First-principles data

GaTi3N4 (space group #221), (100)-oriented surface / r²SCAN+rVV10 / E_surf: 1.42 J/m^2
SnGe2Si (space group I-42d), (103) surface / PBEsol / E_surf: 1.01 J/m^2
LiHgAsO4 (space group #63), (110)-oriented surface / r2SCAN / E_surf: 0.28 J/m^2
As4Se3 (space group #62), (100)-oriented surface / r²SCAN+rVV10 / E_surf: 0.18 J/m^2
PdTe7Se32 (space group P1), (010) surface / r²SCAN+rVV10 (remark: perhaps lowered by a distortion) / E_surf: 0.23 J/m^2
Be2PbSnP4 (space group I-4), (001) surface / r2SCAN (remark: may be polar) / E_surf: 0.99 J/m^2
CoNi7Si8 (space group #2), (100)-oriented surface, without spin polarization / r2SCAN / E_surf: 1.97 J/m^2
CeThCN (space group R3m), (10-14) surface / r2SCAN / E_surf: 0.90 J/m^2
Be2Sn2AsP3 (space group C2), (30-1) surface / r2SCAN / E_surf: 1.00 J/m^2
Pb4Sn11MoTe16 (space group #139), (010)-oriented surface / r²SCAN+rVV10 / E_surf: 0.42 J/m^2
SrLaZnRuO6 (space group Pc), (111) surface / r2SCAN (remark: may be polar) / E_surf: 1.29 J/m^2
Pd13B2 (space group #2), (010)-oriented surface / r2SCAN / E_surf: 1.73 J/m^2
Cs4ZnP2 (space group #166), (0001)-oriented surface / r2SCAN / E_surf: 0.15 J/m^2
γ-Ni2SiO4, (100)-oriented surface / r²SCAN+U+rVV10 / E_surf: 1.91 J/m^2
Te2SeO7 (space group #31), (110)-oriented surface / r²SCAN+D4 / E_surf: 0.42 J/m^2
Ag6Au3Cd2 (space group #2), (103)-oriented surface / r2SCAN / E_surf: 0.87 J/m^2
Fe3GaN (space group #166), (10-11)-oriented surface / r2SCAN / E_surf: 1.31 J/m^2
MoMn3B4 (space group Pm), (011) surface / r2SCAN / E_surf: 2.85 J/m^2
luzonite-type In0.75Ga0.25As (space group #215), (100)-oriented surface / r2SCAN / E_surf: 0.79 J/m^2
HfNiSi (space group Pnma), (013) surface, no spin / r2SCAN / E_surf: 2.33 J/m^2
RuIr7 (space group #225), (110)-oriented surface / r2SCAN / E_surf: 3.12 J/m^2
Cd3GaSbTe3 (space group R3m), (13-41) surface / r²SCAN+rVV10 / E_surf: 0.53 J/m^2
CoAl3O6 (space group #146), (10-14)-oriented surface, without spin polarization / r2SCAN (remark: may be polar) / E_surf: 2.45 J/m^2
HfNi2Al5 (space group I4/mmm), (101) surface, no spin / r2SCAN / E_surf: 1.84 J/m^2
Sc17TiB36 (space group R-3m), (11-23) surface / r2SCAN / E_surf: 2.81 J/m^2
CaPd5 (space group P6/mmm), (21-30) surface / r2SCAN / E_surf: 1.43 J/m^2
Zr4Sb3 (space group #220), (310)-oriented surface / r2SCAN / E_surf: 1.17 J/m^2
Pb7HfSn8Te16 (space group #12), (010)-oriented surface / r²SCAN+rVV10 / E_surf: 0.39 J/m^2
PrCo2Ge2 (space group I4/mmm), (105) surface / r2SCAN / E_surf: 1.32 J/m^2
Ti5NbC3 (space group #12), (010)-oriented surface / r2SCAN / E_surf: 2.58 J/m^2
chalcopyrite MgSiAs2 (space group I-42d), (102) surface / r2SCAN / E_surf: 0.75 J/m^2
Y16Mo15O44(AsO4) (space group #2), (010)-oriented surface / r²SCAN+U / E_surf: 1.67 J/m^2